Simulation summary

formula  space group  case  theory  remark  result
LiAlS2  I-42d  -  r2SCAN meta-GGA  -  V/N 20 Å^3/atom
BaCaZnBi2  Cmc2_1  +1% biaxial strain parallel to (001)  PET-OMAD-S+D3(BJ) (machine-learned potential)  without LO-TO splitting  highest phonon wavenumber at q = 0 (without LO–TO splitting) 229 1/cm
MgZnO2  P-6m2  -  DFT-LDA  -  V/N 11 Å^3/atom
Sc2PtO2  I4/mmm  -  SevenNet-l3i5 (machine-learned potential)  -  Voigt–Reuss–Hill shear modulus 32.13 GPa; E_Hill 87.80 GPa; elastic stiffness constant C11 154.1 GPa; elastic stiffness constant C12 105.9 GPa; elastic stiffness constant C13 75.17 GPa; elastic stiffness constant C33 163.9 GPa
K2VI3F  Immm  -  HSE06 hybrid DFT  -  V/N 33 Å^3/atom
BaSr3S4  Cmmm  -  HSE06 hybrid DFT  -  K0 49 GPa
Cs2K2ZnP2  R-3m  -  r2SCAN meta-GGA  -  computed lowest direct bandgap 1.563 eV
SrScAl2  Amm2  -  DFT-LDA  -  DOS within ~0.2 eV of EF 0.694 states/eV per atom; mean Fermi velocity ⟨vF⟩ 2.913 10⁵ m/s